Formula  Case  Method  Remark  Quadrupole coupling eQVzz/h of ⁷³Ge [MHz]  Net spin on the atom (in its Voronoi cell) [electrons]
rutile GeO2  Ga substituting for Ge adjacent to Si substituting for Ge, charge +1, spin 1, about Cs symmetry, nucleus: Ge with 6 O at 1.82 to 1.98 Å, 1.98 Å from the atom with the most spin  DD-PBE0 on HSE06 geometries  -  20.8  -0.008
alpha-Al2O3  Ge substituting for Al adjacent to Ge substituting for Al, charge -1, spin 1/2, about C1 symmetry, nucleus: Ge with 6 O at 1.90 to 2.14 Å, part of the defect and with the most spin  DD-PBE0 on HSE06 geometries  this charge is never the stable one  37.1  0.408